DFT results

compound & symmetry & method & remark & mixing energy relative to ZrO$_2$ and HfO$_2$ in the Pca21 structure [meV atom⁻¹] \\
\hline
Hf$_3$ZrO$_8$ & #1 & rev-vdW-DF2 & doubtful: it includes the strain energy of another functional's geometry & 0.301 \\